1. SrAg$_{2}$Te$_{2}$ (P$\bar{3}$m1, no. 164): PET-OMat-S (machine-learned potential) lowest optical phonon frequency at Γ (imaginary shown as negative) 30.95 cm⁻¹
2. BeZn$_{3}$O$_{4}$ (I$\bar{4}$2m, no. 121): GGA-PBEsol lowest optical phonon frequency at Γ (imaginary shown as negative) 138.2 cm⁻¹, mean electronic dielectric constant ε$_{∞}$ 4.365, mean long-wavelength refractive index 2.089, Δn (n$_{e}$ − n$_{o}$) -0.004
3. SrCaMgPAs (Cmc2$_{1}$, no. 36), at 0.5 GPa: r²SCAN lowest optical phonon frequency at Γ (imaginary shown as negative) 83.23 cm⁻¹
4. TiPt$_{2}$In (P4/mmm, no. 123), on the lattice of ScPt2In: HSE06 lowest optical phonon frequency at Γ (imaginary shown as negative) 68.14 cm⁻¹
5. TiAgCu$_{2}$ (Fm$\bar{3}$m, no. 225): PET-OMAD-S (machine-learned potential) lowest optical phonon frequency at Γ (imaginary shown as negative) 151.6 cm⁻¹
6. ordered TiSi$_{0.5}$Ge$_{0.5}$O$_{4}$ (I$\bar{4}$m2, no. 119), on the lattice of Hf2SiGeO8: HISS lowest optical phonon frequency at Γ (imaginary shown as negative) -135.7 cm⁻¹
7. GaIn2As2Sb (P3m1): GGA-PBEsol lowest optical phonon frequency at Γ (imaginary shown as negative) 32.82 cm⁻¹, lattice thermal conductivity at 300 K, averaged over x, y and z 7.573 W m-1 K-1, 300 K lattice thermal conductivity (LTC) transverse to the c axis 7.957 W m-1 K-1, c-axis component of the lattice thermal conductivity tensor at 300 K 6.806 W m-1 K-1, lattice thermal conductivity (κ$_{xx}$ + κ$_{yy}$ + κ$_{zz}$)/3 at 300 K with one isotope per element 7.605 W m-1 K-1
8. TiTaMoRh (F$\bar{4}$3m, no. 216): PET-OMAD-S (machine-learned potential) lowest optical phonon frequency at Γ (imaginary shown as negative) 158.3 cm⁻¹
9. KRbLaYTe$_{4}$ (P2/m, no. 10), +1.6% biaxial strain in the (001) plane, other dimensions held: PET-OMat-S (machine-learned potential) lowest optical phonon frequency at Γ (imaginary shown as negative) 44.59 cm⁻¹
10. Al$_{3}$PSb$_{2}$ (P3m1, no. 156): SevenNet-l3i5 (machine-learned potential) lowest optical phonon frequency at Γ (imaginary shown as negative) 32.03 cm⁻¹
11. CaYCdAg (F$\bar{4}$3m, no. 216): MACE-MPA-0 (machine-learned potential) lowest optical phonon frequency at Γ (imaginary shown as negative) 61.89 cm⁻¹
12. GaAl$_{3}$BAs$_{5}$ (R3m, no. 160), -2.25% biaxial strain in the (0001) plane, other dimensions held: PET-OMat-S (machine-learned potential) lowest optical phonon frequency at Γ (imaginary shown as negative) 47.27 cm⁻¹